With LAK on r2SCAN geometries, we obtain for β-Ga2O3 (C2/m) with I on 2.78% of the O sites (1.6×10²¹ cm⁻³) (periodic array of neutral dopants, site beside 3 Ga (1 of them tetrahedral), at the undoped r2SCAN lattice, no spin-orbit coupling) (remark: not checked against measurements; forms that distort the whole host were lower; the valence band edge is ill-defined) a calculated mean in-gap impurity-band position ⟨EIB⟩ − E_VBM of 0.50 eV, a calculated energy of the in-gap impurity band bottom with respect to the valence band edge of 0.14 eV, a calculated in-gap impurity band maximum above the valence band edge of 0.84 eV, an occupancy of the in-gap impurity band of 100 %, a degree of localisation on I of the impurity band in the gap of 37 % and a contribution of the atoms neighboring I to the in-gap impurity band of 4 %.

Calculations on InGaZnO4 (R3m) with Sn on 25% of the Zn sites (3.1×10²¹ cm⁻³) (crystal with Ga and Zn in separate layers, periodic array of neutral dopants, at the undoped r2SCAN lattice, no spin-orbit coupling) with HSE06 on r2SCAN geometries (remark: not checked against measurements; the valence band edge is ill-defined) yield a calculated mean in-gap impurity-band position ⟨EIB⟩ − E_VBM of 2.95 eV, a calculated energy of the in-gap impurity band bottom with respect to the valence band edge of 1.79 eV, a calculated in-gap impurity band maximum above the valence band edge of 3.30 eV, an occupancy of the in-gap impurity band of 100 %, a degree of localisation on Sn of the impurity band in the gap of 31 % and a contribution of the atoms neighboring Sn to the in-gap impurity band of 44 %.

Calculations on tin-doped 3C-SiC (F-43m) with [Sn_C] = 4.5×10²⁰ cm⁻³ (0.926% of that sublattice) (neutral dopants arranged periodically, fixed undoped r2SCAN cell, without spin-orbit interaction) with r²SCAN (remark: not checked against measurements) yield a calculated mean in-gap impurity-band position ⟨EIB⟩ − E_VBM of 0.76 eV, a calculated energy of the in-gap impurity band bottom with respect to the valence band edge of 0.70 eV, a calculated in-gap impurity band maximum above the valence band edge of 0.83 eV, an occupancy of the in-gap impurity band of 100 %, a degree of localisation on Sn of the impurity band in the gap of 31 % and a contribution of the atoms neighboring Sn to the in-gap impurity band of 19 %.

Calculations on Te-doped 4H-SiC (P6₃mc, 1.3×10²¹ cm⁻³, 2.78% of Si sites substituted) (periodically repeated neutral dopants, k site coordinated by 4 C, r2SCAN lattice constants of the pristine host, site symmetry m, no SOC) with LAK on r2SCAN geometries (remark: not checked against measurements; another form is close in energy, and other methods may prefer it) yield a calculated mean in-gap impurity-band position ⟨EIB⟩ − E_VBM of 2.09 eV, a calculated energy of the in-gap impurity band bottom with respect to the valence band edge of 1.92 eV, a calculated in-gap impurity band maximum above the valence band edge of 2.30 eV, an occupancy of the in-gap impurity band of 100 %, a degree of localisation on Te of the impurity band in the gap of 33 % and a contribution of the atoms neighboring Te to the in-gap impurity band of 33 %.

With HSE06 on r2SCAN geometries, we obtain for SiGe (F-43m) with N on 3.7% of the Si sites (8.7×10²⁰ cm⁻³) (ordered alloy, periodic array of neutral dopants, at the undoped r2SCAN lattice, no spin-orbit coupling) (remark: not checked against measurements) a calculated mean in-gap impurity-band position ⟨EIB⟩ − E_VBM of 0.57 eV, a calculated energy of the in-gap impurity band bottom with respect to the valence band edge of 0.00 eV, a calculated in-gap impurity band maximum above the valence band edge of 0.97 eV, an occupancy of the in-gap impurity band of 50 %, a degree of localisation on N of the impurity band in the gap of 12 % and a contribution of the atoms neighboring N to the in-gap impurity band of 37 %.

Calculations on β-phase Ga₂O₃ (C2/m) at a doping level of 1.6×10²¹ cm⁻³ (S substituting for 2.78% of the O atoms) (periodic array of neutral dopants, site beside 3 Ga (1 of them tetrahedral), at the undoped r2SCAN lattice, no spin-orbit coupling) with r²SCAN (remark: not checked against measurements; the valence band edge is ill-defined) yield a calculated mean in-gap impurity-band position ⟨EIB⟩ − E_VBM of 0.33 eV, a calculated energy of the in-gap impurity band bottom with respect to the valence band edge of 0.15 eV, a calculated in-gap impurity band maximum above the valence band edge of 0.46 eV, an occupancy of the in-gap impurity band of 100 %, a degree of localisation on S of the impurity band in the gap of 31 % and a contribution of the atoms neighboring S to the in-gap impurity band of 7 %.

Calculations on Te-doped 4H-SiC (P6₃mc, 1.0×10²¹ cm⁻³, 2.08% of C sites substituted) (periodic array of neutral dopants, site beside 4 Si (hexagonal), at the undoped r2SCAN lattice, site symmetry m, no spin-orbit coupling) with TASK on r2SCAN geometries (remark: not checked against measurements; another form is close in energy, and other methods may prefer it) yield a calculated mean in-gap impurity-band position ⟨EIB⟩ − E_VBM of 2.04 eV, a calculated energy of the in-gap impurity band bottom with respect to the valence band edge of 1.62 eV, a calculated in-gap impurity band maximum above the valence band edge of 2.17 eV, an occupancy of the in-gap impurity band of 100 %, a degree of localisation on Te of the impurity band in the gap of 5 % and a contribution of the atoms neighboring Te to the in-gap impurity band of 24 %.

Calculations on InGaZnO4 (R3m) with B on 25% of the Ga sites (3.1×10²¹ cm⁻³) (crystal with Ga and Zn in separate layers, periodic array of neutral dopants, at the undoped r2SCAN lattice, site symmetry 3m, no spin-orbit coupling) with HSE06 on r2SCAN geometries (remark: not checked against measurements; the valence band edge is ill-defined) yield a calculated mean in-gap impurity-band position ⟨EIB⟩ − E_VBM of 0.26 eV, a calculated energy of the in-gap impurity band bottom with respect to the valence band edge of 0.13 eV, a calculated in-gap impurity band maximum above the valence band edge of 0.38 eV, an occupancy of the in-gap impurity band of 100 %, a degree of localisation on B of the impurity band in the gap of 0.0 % and a contribution of the atoms neighboring B to the in-gap impurity band of 47 %.

With r²SCAN, we obtain for N-doped Ge (Fd-3m, 3.12 at.% substitutional N, 1.4×10²¹ cm⁻³) (periodic dopants in the neutral charge state, undoped r2SCAN lattice vectors, spin-orbit effects omitted, bottom of the conduction band taken at L) (remark: not checked against measurements) a calculated mean in-gap impurity-band position ⟨EIB⟩ − E_VBM of 0.35 eV, a calculated energy of the in-gap impurity band bottom with respect to the valence band edge of -0.38 eV, a calculated in-gap impurity band maximum above the valence band edge of 0.61 eV, an occupancy of the in-gap impurity band of 50 %, a degree of localisation on N of the impurity band in the gap of 11 % and a contribution of the atoms neighboring N to the in-gap impurity band of 30 %.

Calculations on heavily Sb-doped ZnO (P6₃mc) at a doping level of 8.8×10²⁰ cm⁻³ (2.08% of Zn replaced) (periodically repeated neutral impurity with 3m point symmetry, at the pure host's r2SCAN lattice constants, SOC not included) with HSE06 on r2SCAN geometries (remark: not checked against measurements; another form is close in energy, and other methods may prefer it) yield a calculated mean in-gap impurity-band position ⟨EIB⟩ − E_VBM of 0.57 eV, a calculated energy of the in-gap impurity band bottom with respect to the valence band edge of 0.50 eV, a calculated in-gap impurity band maximum above the valence band edge of 0.59 eV, an occupancy of the in-gap impurity band of 100 %, a degree of localisation on Sb of the impurity band in the gap of 24 % and a contribution of the atoms neighboring Sb to the in-gap impurity band of 51 %.

With r2SCAN on r2SCAN+rVV10 geometries, we obtain for N-substituted 2H-MoSe₂ (P63/mmc, 6.25% of the Se sublattice, 2.0×10²¹ dopants/cm³) (bulk layered host at its undoped r2SCAN+rVV10 lattice constants, regularly spaced neutral dopants, without spin-orbit effects) (remark: not checked against measurements; its carriers are neither clearly free nor bound; the valence band edge is ill-defined) a calculated mean in-gap impurity-band position ⟨EIB⟩ − E_VBM of 0.05 eV, a calculated energy of the in-gap impurity band bottom with respect to the valence band edge of -0.37 eV, a calculated in-gap impurity band maximum above the valence band edge of 1.05 eV, an occupancy of the in-gap impurity band of 50 %, a degree of localisation on N of the impurity band in the gap of 9 % and a contribution of the atoms neighboring N to the in-gap impurity band of 62 %.

With TASK on r2SCAN geometries, we obtain for InGaZnO4 (R3m) with Sb on 25% of the Ga sites (3.1×10²¹ cm⁻³) (crystal with Ga and Zn in separate layers, periodic array of neutral dopants, at the undoped r2SCAN lattice, no spin-orbit coupling) (remark: not checked against measurements) a calculated mean in-gap impurity-band position ⟨EIB⟩ − E_VBM of 1.72 eV, a calculated energy of the in-gap impurity band bottom with respect to the valence band edge of 0.87 eV, a calculated in-gap impurity band maximum above the valence band edge of 1.98 eV, an occupancy of the in-gap impurity band of 100 %, a degree of localisation on Sb of the impurity band in the gap of 32 % and a contribution of the atoms neighboring Sb to the in-gap impurity band of 55 %.

With TASK on r2SCAN geometries, we obtain for ZnO (P63mc) with Ta on 2.08% of the Zn sites (8.8×10²⁰ cm⁻³) (periodic array of neutral dopants, at the undoped r2SCAN lattice, site symmetry 3m, no spin-orbit coupling) (remark: not checked against measurements) a calculated mean in-gap impurity-band position ⟨EIB⟩ − E_VBM of 1.43 eV, a calculated energy of the in-gap impurity band bottom with respect to the valence band edge of 1.17 eV, a calculated in-gap impurity band maximum above the valence band edge of 1.49 eV, an occupancy of the in-gap impurity band of 100 %, a degree of localisation on Ta of the impurity band in the gap of 3 % and a contribution of the atoms neighboring Ta to the in-gap impurity band of 2 %.

Calculations on the P42/mnm phase of SnO₂ containing 1.7×10²¹ sulfur atoms per cm³ in place of 3.12% of its oxygen atoms (periodic array of neutral dopants, at the undoped r2SCAN lattice, site symmetry m, no spin-orbit coupling) with r²SCAN (remark: not checked against measurements; another form is close in energy, and other methods may prefer it; the valence band edge is ill-defined) yield a calculated mean in-gap impurity-band position ⟨EIB⟩ − E_VBM of 0.34 eV, a calculated energy of the in-gap impurity band bottom with respect to the valence band edge of 0.31 eV, a calculated in-gap impurity band maximum above the valence band edge of 0.39 eV, an occupancy of the in-gap impurity band of 100 %, a degree of localisation on S of the impurity band in the gap of 46 % and a contribution of the atoms neighboring S to the in-gap impurity band of 3 %.

With r²SCAN, we obtain for Te-doped 4H-SiC (P6₃mc, 1.0×10²¹ cm⁻³, 2.08% of Si sites substituted) (dopants: neutral and periodic, site: hexagonal, neighbors: 4 C, lattice: undoped r2SCAN, site symmetry: 3m, SOC: off) (remark: not checked against measurements; another form is close in energy, and other methods may prefer it) a calculated mean in-gap impurity-band position ⟨EIB⟩ − E_VBM of 1.85 eV, a calculated energy of the in-gap impurity band bottom with respect to the valence band edge of 1.56 eV, a calculated in-gap impurity band maximum above the valence band edge of 1.93 eV, an occupancy of the in-gap impurity band of 100 %, a degree of localisation on Te of the impurity band in the gap of 32 % and a contribution of the atoms neighboring Te to the in-gap impurity band of 33 %.

With HSE06 on r2SCAN geometries, we obtain for ZnO (space group P63mc) doped with 1.2×10²¹ cm⁻³ Ta (2.78% of the Zn sublattice) (periodically repeated neutral impurity with 3m point symmetry, at the pure host's r2SCAN lattice constants, SOC not included) (remark: not checked against measurements; its carriers are neither clearly free nor bound) a calculated mean in-gap impurity-band position ⟨EIB⟩ − E_VBM of 1.94 eV, a calculated energy of the in-gap impurity band bottom with respect to the valence band edge of 1.50 eV, a calculated in-gap impurity band maximum above the valence band edge of 2.02 eV, an occupancy of the in-gap impurity band of 100 %, a degree of localisation on Ta of the impurity band in the gap of 3 % and a contribution of the atoms neighboring Ta to the in-gap impurity band of 2 %.

Calculations on crystalline InGaZnO₄ (R3m) at a substitutional Sb doping level of 3.1×10²¹/cm³ (Zn-site fraction 25%) (crystal with separate Ga and Zn layers, neutral dopants in a periodic supercell, undoped r2SCAN lattice parameters, Cs site symmetry, without SOC) with LAK on r2SCAN geometries (remark: not checked against measurements; its carriers are neither clearly free nor bound; the valence band edge is ill-defined) yield a calculated mean in-gap impurity-band position ⟨EIB⟩ − E_VBM of 1.29 eV, a calculated energy of the in-gap impurity band bottom with respect to the valence band edge of 0.49 eV, a calculated in-gap impurity band maximum above the valence band edge of 1.57 eV, an occupancy of the in-gap impurity band of 100 %, a degree of localisation on Sb of the impurity band in the gap of 31 % and a contribution of the atoms neighboring Sb to the in-gap impurity band of 50 %.

With TASK on r2SCAN geometries, we obtain for 4H-SiC (P63mc) with Bi on 1.56% of the Si sites (7.6×10²⁰ cm⁻³) (periodic array of neutral dopants, site beside 4 C (quasi-cubic), at the undoped r2SCAN lattice, site symmetry 3m, no spin-orbit coupling) (remark: not checked against measurements; another form is close in energy, and other methods may prefer it) a calculated mean in-gap impurity-band position ⟨EIB⟩ − E_VBM of 2.86 eV, a calculated energy of the in-gap impurity band bottom with respect to the valence band edge of 2.39 eV, a calculated in-gap impurity band maximum above the valence band edge of 3.09 eV, an occupancy of the in-gap impurity band of 51 %, a degree of localisation on Bi of the impurity band in the gap of 31 % and a contribution of the atoms neighboring Bi to the in-gap impurity band of 38 %.

With LAK on r2SCAN geometries, we obtain for GaAs (space group F-43m) doped with 3.4×10²⁰ cm⁻³ O occupying 1.56% of the As sublattice (neutral dopants arranged periodically, fixed undoped r2SCAN cell, without spin-orbit interaction) (remark: not checked against measurements) a calculated mean in-gap impurity-band position ⟨EIB⟩ − E_VBM of 1.02 eV, a calculated energy of the in-gap impurity band bottom with respect to the valence band edge of 0.47 eV, a calculated in-gap impurity band maximum above the valence band edge of 1.16 eV, an occupancy of the in-gap impurity band of 50 %, a degree of localisation on O of the impurity band in the gap of 7 % and a contribution of the atoms neighboring O to the in-gap impurity band of 36 %.

With TASK on r2SCAN geometries, we obtain for In2O3 (Ia-3) with Ta on 6.25% of the In sites (1.9×10²¹ cm⁻³) (periodic array of neutral dopants, site beside 6 O, at the undoped r2SCAN lattice, site symmetry 2, no spin-orbit coupling) (remark: not checked against measurements; another form is close in energy, and other methods may prefer it; its carriers just fill a band of the ordered array, and might be free in a random alloy) a calculated mean in-gap impurity-band position ⟨EIB⟩ − E_VBM of 0.07 eV, a calculated energy of the in-gap impurity band bottom with respect to the valence band edge of -0.04 eV, a calculated in-gap impurity band maximum above the valence band edge of 0.16 eV, an occupancy of the in-gap impurity band of 100 %, a degree of localisation on Ta of the impurity band in the gap of 0.0 % and a contribution of the atoms neighboring Ta to the in-gap impurity band of 5 %.

Calculations on the β polymorph of Ga₂O₃ (C2/m) with 6.3×10²⁰ antimony atoms per cm³ in place of 1.67% of its gallium atoms (dopants: neutral and periodic, site neighbors: 6 O, lattice: undoped r2SCAN, site symmetry: m, SOC: off) with TASK on r2SCAN geometries (remark: not checked against measurements; another form is close in energy, and other methods may prefer it) yield a calculated mean in-gap impurity-band position ⟨EIB⟩ − E_VBM of 2.60 eV, a calculated energy of the in-gap impurity band bottom with respect to the valence band edge of 2.53 eV, a calculated in-gap impurity band maximum above the valence band edge of 2.61 eV, an occupancy of the in-gap impurity band of 100 %, a degree of localisation on Sb of the impurity band in the gap of 36 % and a contribution of the atoms neighboring Sb to the in-gap impurity band of 53 %.

Calculations on the 3C polytype of SiC (F-43m) with antimony substituting for 3.7% of the carbon at a dopant density of 1.8×10²¹ cm⁻³ (neutral dopants arranged periodically, fixed undoped r2SCAN cell, without spin-orbit interaction) with LAK on r2SCAN geometries (remark: not checked against measurements; the valence band edge is ill-defined) yield a calculated mean in-gap impurity-band position ⟨EIB⟩ − E_VBM of 0.42 eV, a calculated energy of the in-gap impurity band bottom with respect to the valence band edge of 0.02 eV, a calculated in-gap impurity band maximum above the valence band edge of 0.78 eV, an occupancy of the in-gap impurity band of 100 %, a degree of localisation on Sb of the impurity band in the gap of 33 % and a contribution of the atoms neighboring Sb to the in-gap impurity band of 14 %.